DFT results

CH₃C(CH)OH* → CH₃C(CH)O* + H* on the Si-terminated CoSi₂(111) surface
functional: optB88-vdW//rev-vdW-DF2
remark: not checked against measurements
ΔE of reaction with adsorbates at infinite separation: -0.80 eV

CH₂NH₂* fragmentation step giving CH₂* + NH₂* on an W(110) slab
functional: optB88-vdW//rev-vdW-DF2
remark: not checked against measurements
ΔE of reaction with adsorbates at infinite separation: -1.06 eV